DFT results

Crystal	Symmetry	Theory	Result
Fe2RuGa	P4/mmm	DFT (r2SCAN)	optical dielectric constant (real part, 633 nm) -4.0; absorptive part ε_2 of the complex permittivity for 633 nm light 26
Ga2O(PO4)	P-1	DFT (r2SCAN)	first-neighbor distance r(P–O) 1.51 Å; first-neighbor distance r(Ga–O) 1.86 Å
C16H16N2O2Pd	P2_1/c	hybrid DFT (HSE06)	computed minimum direct band gap 3.07 eV; computed band gap with SOC 2.99 eV
Al2(SeO3)3·6H2O	P-62c	hybrid DFT (HSE06)	computed band gap E_g 6.41 eV